Calculated properties

formula  case  method  remark  result
baddeleyite-type HfO₂  lanthanum–tungsten defect pair (La_Hf–W_Hf), charge +2, spin 1/2, about C1 symmetry, nucleus: La with 7 O at 2.30 to 2.42 Å, part of the defect, 4.38 Å from the atom with the most spin  DD-PBE0 on HSE06 geometries  -  atomic spin population (Voronoi partitioning) 0.022 electrons
CHOH on Ru(0001) + 1.3 chd/nm² precoverage  1.59 nm² cell, chd: 1,3-cyclohexadiene  RPBE//rev-vdW-DF2  the same calculation in rev-vdW-DF2 missed its lab check on clean surfaces; an adsorbed state may be short-lived; the search may have missed a lower arrangement of the layer  formation energy relative to CH₄(g), H₂O(g) and H₂(g) 2.06 eV